DFT results

formula & symmetry & functional & permittivity at 633 nm (ε1) & permittivity at 633 nm (ε2) \\
\hline
Li$_{2}$AgPb & F$\bar{4}$3m & DFT-r2SCAN & -3.2 & 2.1 \\